Crystal & Case & Functional & Remark & Result \\
\hline
monoclinic HfO$_2$ & niobium-on-hafnium substitution paired with a tin-on-hafnium substitution, charge +1 & r2SCAN & such values missed their lab check & O 1s E$_B$(defective) − E$_B$(pristine) in the initial-state picture for an atom 1.1 Å from the defect centre 0.69 eV; O 1s E$_B$(defective) − E$_B$(pristine) in the initial-state picture for an atom 1.5 Å from the defect centre 0.33 eV; O 1s E$_B$(defective) − E$_B$(pristine) in the initial-state picture for an atom 2.5 Å from the defect centre 0.89 eV; O 1s E$_B$(defective) − E$_B$(pristine) in the initial-state picture for an atom 2.6 Å from the defect centre 0.47 eV; initial-state O 1s ΔBE referenced to the defect-free host (1 atom, distance to defect center 2.8 Å, algebraic minimum over 2 nonequivalent sites at that distance) 0.18 eV; initial-state ΔE$_B$(O 1s) w.r.t. perfect crystal (one atom at r = 2.8 Å from defect center, higher-valued of 2 site types at this r) 0.30 eV \\
α-Al$_2$O$_3$ & gallium-on-aluminum substitution paired with an oxygen-site vacancy, charge -2 & r2SCAN & such values missed their lab check & initial-state O 1s ΔBE referenced to the defect-free host (1 atom, distance to defect center 2.0 Å, algebraic minimum over 2 nonequivalent sites at that distance) -1.05 eV; initial-state ΔE$_B$(O 1s) w.r.t. perfect crystal (one atom at r = 2.0 Å from defect center, higher-valued of 2 site types at this r) -0.83 eV; O 1s E$_B$(defective) − E$_B$(pristine) in the initial-state picture for an atom 2.2 Å from the defect centre -1.87 eV; O 1s E$_B$(defective) − E$_B$(pristine) in the initial-state picture for an atom 2.5 Å from the defect centre -2.18 eV; O 1s E$_B$(defective) − E$_B$(pristine) in the initial-state picture for an atom 2.6 Å from the defect centre -1.87 eV; initial-state O 1s ΔBE referenced to the defect-free host (1 atom, distance to defect center 3.1 Å, algebraic minimum over 2 nonequivalent sites at that distance) -1.13 eV \\
m-ZrO$_2$ & lanthanum-on-zirconium substitution paired with a nitrogen-on-oxygen substitution, charge 0, on the O site with 4 Zr at 2.15 to 2.27 Å & r2SCAN & such values missed their lab check & initial-state O 1s ΔBE referenced to the defect-free host (1 atom, distance to defect center 2.4 Å, algebraic minimum over 2 nonequivalent sites at that distance) -0.21 eV; initial-state ΔE$_B$(O 1s) w.r.t. perfect crystal (one atom at r = 2.4 Å from defect center, higher-valued of 2 site types at this r) -0.05 eV; O 1s E$_B$(defective) − E$_B$(pristine) in the initial-state picture for an atom 2.7 Å from the defect centre 1.98 eV; O 1s E$_B$(defective) − E$_B$(pristine) in the initial-state picture for an atom 2.9 Å from the defect centre -0.27 eV; O 1s E$_B$(defective) − E$_B$(pristine) in the initial-state picture for an atom 3.0 Å from the defect centre -0.28 eV; O 1s E$_B$(defective) − E$_B$(pristine) in the initial-state picture for an atom 3.1 Å from the defect centre -0.01 eV \\